Simulation summary

compound  system  theory  remark  calculated mean energy of the majority-spin Tl p level in the gap above the valence band edge [eV]  calculated bottom of the Tl p in-gap level in the majority-spin channel, referenced to the valence band maximum [eV]  calculated upper edge of the majority-spin thallium p level in the band gap above the valence-band maximum [eV]  filling fraction of the majority-spin Tl p impurity level within the gap [%]  localisation on Tl of the majority-spin Tl p defect level in the gap [%]
Tl-doped 4H-SiC (P6₃mc, 1.56% of C sites substituted, 7.6×10²⁰ cm⁻³)  periodic array of neutral dopants, site beside 4 Si (hexagonal), at the undoped r2SCAN lattice, site symmetry 3m, no spin-orbit coupling  r2SCAN  not checked against measurements; another form is close in energy, and other methods may prefer it  1.33  1.13  1.63  100  31